First-principles data

GaN, tungsten incorporated on the gallium sublattice, charge +1, spin 1, about C3v symmetry, nucleus: W with 4 N at 1.98 to 2.03 Å, part of the defect and with the most spin by PBEsol on HSE06 geometries (remark: transition-metal guests' couplings missed their lab check; much of the isotropic part may be the PAW potential's error; the PAW potential made test molecules' isotropic parts too large; the orbital term is left out, and may be large; the isotropic part lacks core polarization) → ¹⁸³W isotropic hyperfine coupling constant -76.7 MHz
Si, tungsten at a substitutional site, charge -1, spin 1/2, about D2d symmetry, nucleus: W with 4 Si at 2.41 Å, part of the defect and with the most spin by PBEsol on HSE06 geometries (remark: transition-metal guests' couplings missed their lab check; much of the isotropic part may be the PAW potential's error; the PAW potential made test molecules' isotropic parts too large; the orbital term is left out, and may be large; the isotropic part lacks core polarization) → ¹⁸³W isotropic hyperfine coupling constant -17.7 MHz
ordered Hf₀.₅Zr₀.₅O₂ in Pc, #7, tungsten incorporated on the hafnium sublattice next to a hafnium vacancy, polar orthorhombic phase, Hf and Zr in alternate (001) planes, charge -1, spin 1/2, about C1 symmetry, nucleus: W with 7 O at 1.74 to 2.30 Å, part of the defect, 3.67 Å from the atom with the most spin by HSE06 (remark: transition-metal guests' couplings missed their lab check; this charge is never the stable one; the PAW potential made test molecules' isotropic parts too large; the isotropic part lacks core polarization; in a test radical the isotropic part was over 25% off the all-electron value) → ¹⁸³W isotropic hyperfine coupling constant 0.06 MHz
monoclinic HfO₂ in P2₁/c, #14, magnesium incorporated on the hafnium sublattice next to tungsten incorporated on the hafnium sublattice, charge +1, spin 1/2, about C1 symmetry, nucleus: W with 7 O at 1.80 to 2.24 Å, part of the defect, 3.7 Å from the atom with the most spin by PBEsol on HSE06 geometries (remark: transition-metal guests' couplings missed their lab check; this charge is never the stable one; the PAW potential made test molecules' isotropic parts too large; the isotropic part lacks core polarization) → ¹⁸³W isotropic hyperfine coupling constant -0.60 MHz